{"formula": "Be4Zn2CdMgTe8", "sg": "P-4", "case": "start: r²SCAN, carriers: holes", "xc": "G₀W₀@r²SCAN, with spin-orbit coupling where it matters, averaged at 300 K, over all directions", "mean hole mass by G0W0 [mₑ]": 0.55}